{"compound": "amorphous In-Ga-Zn oxide (In:Ga:Zn = 3:2:1)", "system": "H atom (neighbours In at 1.77 Å (which has 4 O); nearest O at 2.64 and 2.75 Å) at an O vacancy holding one H (charge -1; as H on metal; the missing O was bonded to 2 In, 1 Ga and 1 Zn; nearest metals Ga at 1.6 Å, In at 2.1 Å, In at 2.2 Å, Zn at 2.9 Å and Zn at 3.0 Å)", "method": "HSE06 on r2SCAN geometries", "remark": "such values missed their lab check, which had only other elements; a learned potential made the glass; it may ionize in a larger cell; metals trap two of the electrons, and in HSE06 such forms are almost never as stable as charge +1", "²H quadrupole coupling C_Q (eQV_zz/h) [MHz]": 0.051, "EFG tensor asymmetry": 0.03}
{"compound": "solid Ti(C13H21)(C7H7) (C13H21 has SMILES CC(C)(C)c1cc[c-](C(C)(C)C)c1, C7H7 has SMILES C1=CC=C[CH-]C=C1)", "system": "hypothetical molecular crystal isostructural with its zirconium counterpart, space group P21/c, 4 formula units per primitive cell", "method": "rev-vdW-DF2", "average titanium–carbon bond length [Å]": 2.268, "intermolecular d_min(C···H) [Å]": 2.52, "nearest H–H distance between neighbouring molecules [Å]": 2.10, "nearest C–C distance between neighbouring molecules [Å]": 3.43}